compound & system & method & remark & result \\
\hline
amorphous indium zinc oxide with an atomic In:Zn ratio of 5:1 & O atom (bonded to 4 In; 2.75 Å from the defect) at interstitial H (charge +1; as a hydroxyl; nearest metals In at 2.5 Å, In at 2.6 Å, In at 2.7 Å, In at 2.8 Å and Zn at 2.9 Å) & r2SCAN meta-GGA & such values missed their lab check; a learned potential made the glass & ¹⁷O quadrupole coupling constant (C_Q) 2.78 MHz; asymmetry η$_Q$ of the quadrupole coupling tensor 0.88 \\
amorphous-phase Ga$_2$O$_3$ & O atom (bonded to 3 Ga; 3.27 Å from the defect) at interstitial H (charge +1; as a hydroxyl; nearest metals Ga at 2.5 Å, Ga at 2.5 Å, Ga at 2.8 Å, Ga at 2.9 Å and Ga at 3.2 Å) & r2SCAN meta-GGA & such values missed their lab check; a learned potential made the glass; includes a lasting rearrangement of the glass & ¹⁷O quadrupole coupling constant (C_Q) -5.01 MHz; asymmetry η$_Q$ of the quadrupole coupling tensor 0.70 \\
non-crystalline In–Ga–Zn oxide with [In]:[Ga]:[Zn] = 2:1:2 & O atom (bonded to 1 Ga and 2 Zn; 3.20 Å from the defect) at interstitial H (charge -1; as a hydroxyl; nearest metals Zn at 2.3 Å, Zn at 2.4 Å, In at 2.4 Å, Zn at 2.5 Å and Ga at 3.3 Å) & HSE06 on r2SCAN geometries & such values missed their lab check; a learned potential made the glass; it may ionize in a larger cell; metals trap two of the electrons, and in HSE06 such forms are almost never as stable as charge +1 & ¹⁷O quadrupole coupling constant (C_Q) 5.03 MHz \\
non-crystalline In–Ga–Zn oxide with [In]:[Ga]:[Zn] = 10:1:1 & O atom (bonded to 3 In and 1 Zn; 2.76 Å from the defect) at interstitial H (charge -1; as H on metal; nearest metals In at 1.7 Å, Zn at 2.2 Å, Ga at 3.0 Å, In at 3.1 Å and In at 3.5 Å) & r2SCAN meta-GGA & such values missed their lab check; a learned potential made the glass; usually not the lowest form at this charge; includes a lasting rearrangement of the glass; the sign means little, as η is near 1 & ¹⁷O quadrupole coupling constant (C_Q) 1.82 MHz; asymmetry η$_Q$ of the quadrupole coupling tensor 0.92 \\
non-crystalline In–Ga–Zn oxide with [In]:[Ga]:[Zn] = 1:3:6 & O atom (bonded to 4 Zn; 2.90 Å from the defect) at an O vacancy holding one H (charge +1; as H on metal; the missing O was bonded to 1 Ga and 2 Zn; nearest metals Zn at 1.8 Å, Ga at 1.8 Å, Ga at 2.8 Å, Zn at 2.9 Å and Zn at 3.4 Å) & LAK on r2SCAN geometries & such values missed their lab check; a learned potential made the glass; the sign means little, as η is near 1 & ¹⁷O quadrupole coupling constant (C_Q) -2.72 MHz \\
amorphous gallium zinc oxide with an atomic Ga:Zn ratio of 2:1 & O atom (bonded to 2 Ga and 1 Zn; 2.77 Å from the defect) at an O vacancy (charge +2; the missing O was bonded to 2 Ga and 1 Zn; nearest metals Ga at 1.9 Å, Ga at 2.2 Å, Zn at 2.5 Å, Ga at 3.4 Å and Ga at 3.5 Å) & HSE06 on r2SCAN geometries & such values missed their lab check; a learned potential made the glass & ¹⁷O quadrupole coupling constant (C_Q) 4.94 MHz \\
amorphous indium gallium oxide with an atomic In:Ga ratio of 2:1 & O atom (bonded to 2 In and 1 Ga; 3.00 Å from the defect) at an O vacancy (charge 0; the missing O was bonded to 2 In and 1 Ga; nearest metals Ga at 1.6 Å, In at 1.9 Å, In at 2.6 Å, Ga at 3.1 Å and In at 3.6 Å) & LAK on r2SCAN geometries & such values missed their lab check; a learned potential made the glass & ¹⁷O quadrupole coupling constant (C_Q) 5.34 MHz \\
amorphous In-Ga-Zn oxide (In:Ga:Zn = 2:1:1) & O atom (bonded to 1 In and 2 Zn; 3.15 Å from the defect) at an O vacancy holding one H (charge -1; as H on metal; the missing O was bonded to 1 Ga and 2 Zn; nearest metals Zn at 1.6 Å, Ga at 1.6 Å, Zn at 2.6 Å, Zn at 2.7 Å and Zn at 3.4 Å) & HSE06 on r2SCAN geometries & such values missed their lab check; a learned potential made the glass; it may ionize in a larger cell; metals trap two of the electrons, and in HSE06 such forms are almost never as stable as charge +1 & ¹⁷O quadrupole coupling constant (C_Q) 4.13 MHz \\
amorphous indium zinc oxide with an atomic In:Zn ratio of 1:5 & O atom (neighbours Zn at 2.02 Å (which has 3 O), Zn at 2.05 Å (4 O), Zn at 2.08 Å (4 O), Zn at 2.11 Å (4 O), Zn at 2.17 Å (4 O); 2.75 Å from the defect) at an O vacancy (charge 0; the missing O was bonded to 4 Zn; nearest metals Zn at 1.7 Å, Zn at 1.8 Å, Zn at 1.9 Å, Zn at 2.1 Å and Zn at 3.2 Å) & r2SCAN meta-GGA & such values missed their lab check; a learned potential made the glass; it may ionize in a larger cell & ¹⁷O quadrupole coupling constant (C_Q) 2.17 MHz; asymmetry η$_Q$ of the quadrupole coupling tensor 0.38 \\
amorphous indium gallium oxide with an atomic In:Ga ratio of 1:2 & O atom (bonded to 3 Ga; 2.74 Å from the defect) at an O vacancy holding one H (charge +1; as H on metal; the missing O was bonded to 1 In and 3 Ga; nearest metals Ga at 1.9 Å, Ga at 1.9 Å, Ga at 2.4 Å, In at 2.7 Å and Ga at 3.2 Å) & r2SCAN meta-GGA & such values missed their lab check; a learned potential made the glass & ¹⁷O quadrupole coupling constant (C_Q) 5.91 MHz; asymmetry η$_Q$ of the quadrupole coupling tensor 0.20 \\
amorphous indium zinc oxide with an atomic In:Zn ratio of 2:1 & O atom (bonded to 2 In and 2 Zn; 3.57 Å from the defect) at interstitial H (charge +1; as a hydroxyl; nearest metals In at 2.5 Å, In at 2.6 Å, Zn at 2.7 Å, In at 2.8 Å and Zn at 2.9 Å) & LAK on r2SCAN geometries & such values missed their lab check; a learned potential made the glass & ¹⁷O quadrupole coupling constant (C_Q) -1.47 MHz \\
amorphous In-Ga-Zn oxide (In:Ga:Zn = 3:1:1) & O atom (bonded to 3 In at 2.08 to 2.13 Å) (the higher in coupling of 2 such), defect-free, quenched sample 8 & r2SCAN with semicore states & such values missed their lab check; a learned potential made the glass & ¹⁷O quadrupole coupling constant (C_Q) 5.43 MHz \\
amorphous Ga-Zn oxide (Ga:Zn = 1:1) & O atom (bonded to 2 Ga and 1 Zn at 1.81 to 1.94 Å), defect-free, quenched sample 3 & r2SCAN with semicore states & such values missed their lab check; a learned potential made the glass & ¹⁷O quadrupole coupling constant (C_Q) -4.51 MHz \\
non-crystalline In–Ga–Zn oxide with [In]:[Ga]:[Zn] = 1:2:1 & O atom (bonded to 2 In and 1 Ga; 2.99 Å from the defect) at an O vacancy holding one H (charge +1; as H on metal; the missing O was bonded to 1 In and 2 Ga; nearest metals Ga at 1.6 Å, Ga at 2.8 Å, In at 2.8 Å, In at 2.9 Å and Zn at 3.2 Å) & LAK on r2SCAN geometries & such values missed their lab check; a learned potential made the glass & ¹⁷O quadrupole coupling constant (C_Q) 3.26 MHz \\
non-crystalline In–Ga–Zn oxide with [In]:[Ga]:[Zn] = 4:1:1 & O atom (bonded to 3 In and 1 Ga; 2.77 Å from the defect) at an O vacancy holding two H (charge 0; as two H on metals; the missing O was bonded to 3 In and 1 Zn; nearest metals In at 2.2 Å, Zn at 2.2 Å, In at 2.3 Å, In at 2.5 Å and Ga at 3.2 Å) & LAK on r2SCAN geometries & such values missed their lab check; a learned potential made the glass & ¹⁷O quadrupole coupling constant (C_Q) 2.81 MHz \\
non-crystalline In–Ga–Zn oxide with [In]:[Ga]:[Zn] = 1:3:2 & O atom (bonded to 1 In and 2 Zn; 3.79 Å from the defect) at interstitial H (charge -1; as a hydroxyl; nearest metals Ga at 2.4 Å, Ga at 2.7 Å, Ga at 2.7 Å, Zn at 2.7 Å and Zn at 2.7 Å) & r2SCAN meta-GGA & such values missed their lab check; a learned potential made the glass; metals trap two of the electrons, and in HSE06 such forms are almost never as stable as charge +1; includes a lasting rearrangement of the glass & ¹⁷O quadrupole coupling constant (C_Q) 5.57 MHz; asymmetry η$_Q$ of the quadrupole coupling tensor 0.47 \\
amorphous Ga-Zn oxide (Ga:Zn = 5:1) & O atom (neighbours Ga at 1.89 Å (which has 4 O), Ga at 1.92 Å (5 O), Zn at 1.92 Å (4 O); H at 2.25 Å; 2.25 Å from the defect) at interstitial H (charge -1; as H on metal; nearest metals Ga at 1.6 Å, Ga at 1.7 Å, Ga at 2.8 Å, Ga at 3.0 Å and Ga at 3.1 Å) & r2SCAN meta-GGA & such values missed their lab check; a learned potential made the glass; usually not the lowest form at this charge & ¹⁷O quadrupole coupling constant (C_Q) 5.45 MHz; asymmetry η$_Q$ of the quadrupole coupling tensor 0.58 \\
amorphous indium zinc oxide with an atomic In:Zn ratio of 1:1 & O atom (bonded to 3 In; 3.80 Å from the defect) at an O vacancy with one H 2.2 Å away (charge -1; as H on metal; the missing O was bonded to 2 In and 1 Zn; the metals nearest to the vacant site are In at 1.6 Å, In at 1.8 Å, Zn at 2.3 Å, In at 3.2 Å and In at 3.3 Å) & LAK on r2SCAN geometries & such values missed their lab check; a learned potential made the glass; the structure isn't a minimum in HSE06; it may ionize in a larger cell; metals trap two of the electrons, and in HSE06 such forms are almost never as stable as charge +1 & ¹⁷O quadrupole coupling constant (C_Q) 5.04 MHz \\
amorphous indium gallium oxide with an atomic In:Ga ratio of 3:1 & O atom (bonded to 2 In and 2 Ga; 3.24 Å from the defect) at an O vacancy holding one H (charge +1; as H on metal; the missing O was bonded to 3 In and 1 Ga; nearest metals In at 2.1 Å, Ga at 2.2 Å, In at 2.2 Å, In at 2.5 Å and In at 3.4 Å) & LAK on r2SCAN geometries & such values missed their lab check; a learned potential made the glass & ¹⁷O quadrupole coupling constant (C_Q) 0.94 MHz \\
amorphous indium zinc oxide with an atomic In:Zn ratio of 1:2 & O atom (bonded to 1 In and 3 Zn; 3.42 Å from the defect) at an O vacancy (charge 0; the missing O was bonded to 2 In and 2 Zn; nearest metals Zn at 2.1 Å, Zn at 2.2 Å, In at 2.3 Å, In at 2.6 Å and Zn at 3.3 Å) & r2SCAN meta-GGA & such values missed their lab check; a learned potential made the glass & ¹⁷O quadrupole coupling constant (C_Q) 1.58 MHz; asymmetry η$_Q$ of the quadrupole coupling tensor 0.72 \\
amorphous In2O3 & O atom (bonded to 4 In; 3.99 Å from the defect) (the lower in coupling of 2 such) at interstitial H (charge -1; as a hydroxyl; nearest metals In at 2.4 Å, In at 2.5 Å, In at 2.7 Å, In at 2.9 Å and In at 2.9 Å) & HSE06 on r2SCAN geometries & such values missed their lab check; a learned potential made the glass; it may ionize in a larger cell; metals trap two of the electrons, and in HSE06 such forms are almost never as stable as charge +1; includes a lasting rearrangement of the glass & ¹⁷O quadrupole coupling constant (C_Q) 2.30 MHz \\
amorphous In-Ga-Zn oxide (In:Ga:Zn = 1:4:1) & O atom (bonded to 1 In, 1 Ga and 2 Zn at 1.85 to 2.41 Å), defect-free, quenched sample 4 & r2SCAN with semicore states & such values missed their lab check; a learned potential made the glass & ¹⁷O quadrupole coupling constant (C_Q) 3.40 MHz \\
amorphous indium gallium oxide with an atomic In:Ga ratio of 1:5 & O atom (bonded to 1 In and 2 Ga; 3.68 Å from the defect) at an O vacancy (charge 0; the missing O was bonded to 3 Ga; nearest metals Ga at 1.9 Å, Ga at 2.2 Å, Ga at 2.4 Å, Ga at 2.6 Å and Ga at 3.9 Å) & r2SCAN meta-GGA & such values missed their lab check; a learned potential made the glass & ¹⁷O quadrupole coupling constant (C_Q) -4.03 MHz; asymmetry η$_Q$ of the quadrupole coupling tensor 0.53 \\
non-crystalline In–Ga–Zn oxide with [In]:[Ga]:[Zn] = 2:3:1 & O atom (bonded to 2 In and 1 Ga; 3.23 Å from the defect) at an O vacancy (charge 0; the missing O was bonded to 3 In; nearest metals In at 1.8 Å, In at 2.0 Å, In at 2.5 Å, Zn at 3.4 Å and Ga at 3.5 Å) & r2SCAN meta-GGA & such values missed their lab check; a learned potential made the glass & ¹⁷O quadrupole coupling constant (C_Q) 5.23 MHz; asymmetry η$_Q$ of the quadrupole coupling tensor 0.38 \\
low-density non-crystalline InGaZnO$_4$ (mass density 5.24 g/cm³) & O atom (bonded to 2 In and 1 Zn; to 1 In and 2 Zn without the defect; 2.77 Å from the defect) at an O vacancy with one H 3.7 Å away (charge -1; as H on metal; the missing O was bonded to 1 In and 2 Zn; the metals nearest to the vacant site are In at 1.7 Å, Zn at 1.8 Å, Zn at 1.9 Å, Zn at 2.5 Å and Zn at 3.2 Å) & LAK on r2SCAN geometries & such values missed their lab check; a learned potential made the glass; metals trap two of the electrons, and in HSE06 such forms are almost never as stable as charge +1 & ¹⁷O quadrupole coupling constant (C_Q) 5.72 MHz \\
non-crystalline In–Ga–Zn oxide with [In]:[Ga]:[Zn] = 2:1:3 & O atom (bonded to 2 In, 1 Ga and 1 Zn; 3.47 Å from the defect) at an O vacancy with two H 3.6 and 3.9 Å away (charge +2; as one H on metal and a hydroxyl; the missing O was bonded to 1 In and 3 Zn; the metals nearest to the vacant site are Zn at 1.7 Å, Zn at 2.2 Å, Zn at 2.2 Å, In at 2.5 Å and Zn at 3.0 Å) & LAK on r2SCAN geometries & such values missed their lab check; a learned potential made the glass & ¹⁷O quadrupole coupling constant (C_Q) -2.60 MHz \\
amorphous indium zinc oxide with an atomic In:Zn ratio of 1:3 & O atom (bonded to 4 Zn; 3.68 Å from the defect) at interstitial H (charge -1; as a hydroxyl; nearest metals Zn at 2.4 Å, Zn at 2.9 Å, In at 2.9 Å, Zn at 2.9 Å and In at 3.0 Å) & HSE06 on r2SCAN geometries & such values missed their lab check; a learned potential made the glass; it may ionize in a larger cell; metals trap two of the electrons, and in HSE06 such forms are almost never as stable as charge +1; includes a lasting rearrangement of the glass & ¹⁷O quadrupole coupling constant (C_Q) 2.80 MHz \\
non-crystalline In–Ga–Zn oxide with [In]:[Ga]:[Zn] = 5:1:6 & O atom (bonded to 1 In and 3 Zn; 3.26 Å from the defect) at interstitial H (charge -1; as H on metal; nearest metals Zn at 1.6 Å, In at 2.6 Å, Zn at 2.7 Å, Ga at 3.1 Å and Zn at 3.1 Å) & HSE06 on r2SCAN geometries & such values missed their lab check; a learned potential made the glass; usually not the lowest form at this charge; includes a lasting rearrangement of the glass & ¹⁷O quadrupole coupling constant (C_Q) 2.99 MHz \\
non-crystalline In–Ga–Zn oxide with [In]:[Ga]:[Zn] = 1:1:2 & O atom (bonded to 1 In and 3 Zn; 3.29 Å from the defect) at an O vacancy holding one H (charge +1; as H on metal; the missing O was bonded to 2 In and 2 Zn; nearest metals Zn at 1.7 Å, In at 2.2 Å, In at 2.5 Å, Zn at 2.7 Å and Ga at 3.2 Å) & LAK on r2SCAN geometries & such values missed their lab check; a learned potential made the glass & ¹⁷O quadrupole coupling constant (C_Q) 2.70 MHz \\